Calculated properties

## cubic zirconium(III) nitride, -0.8% biaxial strain parallel to (111)
MACE-MPA-0 (machine-learned potential) results
remark: without LO-TO splitting
ω_max(Γ): 422 cm^-1

## tetragonal lithium rhenate(VII) (I-4)
MACE-MPA-0 (machine-learned potential) results
remark: doubtful; without LO-TO splitting
ω_max(Γ): 989 cm^-1